r²SCAN+SOC predicts that Pd4PtMg(100) surface (Cmmm, no. 65) (7.8 Å thick film) has a work function φ of 4.70 eV.
HSE06+D3(BJ) gives a sheet of TiSe2 (R-3m) (3 layers) a work function φ of 5.31 eV.
HSE03 gives the (101) surface of W2Mo (I4/mmm) (11.9 Å film) (remark: doubtful: it includes the strain energy of another functional's geometry) a surface energy σ of 4.02 J/m².
HSE06 predicts that In2Ag2SiS6 (Cc, no. 9) has a length of lattice vector a of 12.30 Å, a length of lattice vector b of 7.273 Å and a lattice parameter c of 12.27 Å.
r2SCAN predicts that ordered Hf0.5Zr1.5NbVN4 (P1, no. 1) has an electronic DOS in a window of about ±0.4 eV centered on the Fermi energy of 0.259 states/eV per atom and an energy relative to the composition-weighted average of Hf2NbVN4 and Zr2NbVN4 in their Cm forms of 0.672 meV per atom.
vdW-DF3-opt2 predicts that Te incorporated on the Se sublattice (next to 3 Cd and 1 Hg) in ordered Cd0.5Hg0.5S0.25Se0.75 (R3m, no. 160) (1-in-12 replacement) has a theoretical energy separation between the highest filled and lowest empty states of 0.000 eV.
PBEsol predicts that Cd incorporated on the Ga sublattice (5-fold site) in Ga6NiCa (P4/mmm, no. 123) (1-in-24 replacement) has an energy of substitution of 0.59 eV.
HSE06 predicts that the (110) surface of Ni8P (I4/mmm) (10.3 Å film) (remark: doubtful: the cells may be in different spin or electronic states, so their differences needn't come from the stated change) has an electronic DOS in a window of about ±0.2 eV centered on the Fermi energy of 0.267 states/eV per atom, a DOS spin polarization near E_F of 8.19 % and a largest single-site spin moment (m_max) of 0.902 μ_B.